First-principles data

compound & symmetry & system & experimental value & functional & remark & work function [eV] \\
\hline
lanthanum dihydride & - & film with its surfaces parallel to the (111) planes, about 10 Å thick & - & PBEsol & - & 2.68 \\
tetragonal Cr$_{2}$In (110) surface & I4/mmm & 8.5 Å film & - & r2SCAN+rVV10 & - & 4.81 \\
TaNbAsP & Imm2 & (100) surface, 10.1 Å film & - & revPBE & - & 4.58 \\
orthorhombic WGeSi (010) surface & Cmmm & 4.0 Å film & - & PBE & - & 4.46 \\
Co & Fm-3m & (111) surface, 10.0 Å film & Co (fcc, Fm-3m): work function = 5 eV & PBE & doubtful & 5.22 \\
lithium zinc phosphide & - & film with its surfaces parallel to the (110) planes, about 8 Å thick, with Hg for the outermost Li & - & PBEsol+D3(BJ) & - & 4.91 \\
rock-salt zirconium mononitride (001) surface & Fm$\bar{3}$m & 9.1 Å film & ZrN (Fm-3m): work function = 3.9 eV & PBEsol & - & 2.20 \\
hexagonal IrCu (11$\bar{2}$0) surface & P$\bar{6}$m2 & 6.6 Å film & - & LDA & - & 5.06 \\
Nb2AlC MAX phase & P63/mmc & (10-10) surface, 8.0 Å film & - & r2SCAN & - & 4.20 \\
orthorhombic GaAl$_{2}$ (001) surface & Immm & 4.3 Å film & - & r2SCAN & - & 4.38 \\
Fe$_{2}$Ni$_{3}$ & - & film with its surfaces parallel to the (100) planes, about 7 Å thick ({211} on the underlying cubic axes), with Pd for the outermost Ni & - & PBE & - & 4.47 \\
B2 CoGa (110) surface & - & 8.1 Å film & - & PBEsol & - & 4.93 \\
rhombohedral VNiF (11$\bar{2}$0) surface & R3m & 3.9 Å film & - & PBE & - & 4.09 \\
tetragonal Ti$_{4}$CN$_{3}$ (110) surface & P4/mmm & 4.2 Å film & - & WC & - & 2.87 \\
CoCu2 & C2/m & (100) surface, 6.1 Å film & - & PBE & - & 4.89 \\
LaB12 & Fm-3m & (001) surface, 3.8 Å film & - & PBE+rVV10L & - & 4.95 \\
hexagonal PtTe (10$\bar{1}$0) surface & P6$_{3}$/mmc & 11.0 Å film & - & r2SCAN & - & 4.72 \\
cubic tantalum monocarbide (110) surface & F$\bar{4}$3m & 10.1 Å film & TaC (Fm-3m): work function = 3.93 eV (298 K) & PW91 & - & 4.07 \\
WC-type molybdenum monophosphide (11$\bar{2}$0) surface & - & 4.8 Å film & - & LDA & - & 4.99 \\
rhombohedral RuIr (11$\bar{2}$0) surface & R$\bar{3}$m & 9.5 Å film & - & PBE & - & 4.78 \\
lanthanum nickel dicarbide & - & film with its surfaces parallel to the (010) planes, about 9 Å thick (on the ordered crystal's own axes) & - & PBEsol & - & 3.45 \\
tetragonal LaCo$_{2}$GeSi (100) surface & I4mm & 6.0 Å film & - & PBE & - & 3.82 \\
PtPdGeSi & P21/m & (010) surface, 7.2 Å film & - & LDA & - & 4.84 \\
B31 nickel monosilicide (001) surface & - & 14.0 Å film & NiSi (Pnma): work function = 4.84 eV & PBEsol & - & 4.53 \\
TiNbRu2 & P4/mmm & (110) surface, 8.6 Å film & - & PBE & - & 4.11 \\
hcp iridium (10$\bar{1}$0) surface & - & 7.1 Å film & Ir (Fm-3m): work function = 5.67 eV (one particular crystal face) & PBEsol & - & 5.48 \\
monoclinic ordered Sn$_{0.5}$Ge$_{0.5}$Se$_{2}$ & P2/m & freestanding sheet, 3 layers & - & rev-vdW-DF2 & - & 5.88 \\
TaRuN & P4/nmm & (100) surface, 4.5 Å film & - & PBEsol & - & 4.05 \\
tetragonal Zr$_{2}$CN (100) surface & P4/nmm & 9.8 Å film & - & PBEsol & - & 3.02 \\
rhombohedral KYF$_{2}$I$_{2}$ & R3m & freestanding sheet, 1 layer & - & PBE+D3(BJ) & doubtful & 6.48 \\
orthorhombic TiIrSi$_{2}$ (010) surface & Pmc2$_{1}$ & 4.7 Å film & - & PBE & - & 4.78 \\
CoNiGeSi & P21 & (100) surface, 13.5 Å film & - & LDA & - & 4.76 \\